Simulation summary

| compound | symmetry | system | theory | remark | result |
|---|---|---|---|---|---|
| Cd3Mg2Se3Te2 | R3m | at 4 GPa | SOGGA | - | computed band gap 0.00 eV |
| Ta2Co3NiSi6 (tantalum cobalt nickel silicide) | R3m | at 6 GPa | PBEsol | - | density of states within about 0.4 eV of the Fermi level 0.356 states/eV per atom |
| LiPd2Sb (lithium palladium antimonide) | Fm-3m | same cell size and shape as YPd2Sb | mBEEF | - | density of states within about 0.2 eV of the Fermi level 0.481 states/eV per atom; mean Fermi velocity 6.816 10⁵ m/s |
| LaH2Br | R-3m | - | LDA | doubtful: it includes the strain energy of another functional's geometry | formation energy -1.32 eV per atom |
| NaRuS2 | P-3m1 | - | LDA | - | formation energy -0.79 eV per atom |
| AuAgCl6 (gold silver chloride) | P312 | at 0.5 GPa | HSE06 | - | computed smallest direct gap 1.302 eV |
| Cs2NaNF6 | Fm-3m | at 3 GPa | rev-vdW-DF2 | - | volume 15.0 Å³ per atom |
| Ge2SSe | Pmn2_1 | - | rev-vdW-DF2 | - | mean electron effective mass 0.27 electron masses |
| Cs2NaMnH6 (cesium sodium manganese hydride) | P-3m1 | - | MACE-MPA-0 (machine-learned potential) | without LO-TO splitting | highest zone-center phonon frequency 1438 cm⁻¹ |
| Cu2ZnGeS2Se2 | Fmm2 | - | SevenNet-l3i5 (machine-learned potential) | - | formation energy -0.40 eV per atom |
| RuTaO4 (ruthenium tantalum oxide) | P2/c | - | SevenNet-l3i5 (machine-learned potential) | without LO-TO splitting | highest zone-center phonon frequency 739 cm⁻¹ |
| Sc4SbTe4 | C2/m | [001] axis strained by +2%, remaining dimensions unchanged | PBEsol | - | density of states within about 0.2 eV of the Fermi level 0.313 states/eV per atom; energy relative to the unstrained cell 2.557 meV/atom; uniaxial stress, positive in tension 1.491 GPa |
| Sr2Se3 | P-1 | - | r2SCAN | doubtful | hole mass (harmonic mean over directions) 0.870 m_e |
| Zr3S2Se2Te2 | P3m1 | - | HSE06+D3(BJ) | - | density of states within about 0.2 eV of the Fermi level 0.199 states/eV per atom |
| Cs3RhCl6 | R-3 | - | DD-RSH-CAM | - | computed band gap 6.23 eV |
| MgAgCl3 | R-3 | - | PBEsol | - | computed band gap 2.91 eV |